First-principles data

- bare GaN(10-10), surface Ga atom (bonded to 3 N, and to O of the adsorbate; level with the adsorbate-free surface's top heavy atom) beside intact adsorbed HCOOH, coverage 1.01 per nm²: PBEsol ΔSCF on r2SCAN+rVV10 geometries (remark: its lab check passed, but had no case like this; its calibration, in a metal, may not carry over; at best metastable, as a reacted form is lower) core-level Ga 2p3/2 binding energy (from the vacuum level of the adsorbate-free surface, calibrated to one measured line) 1121.84 eV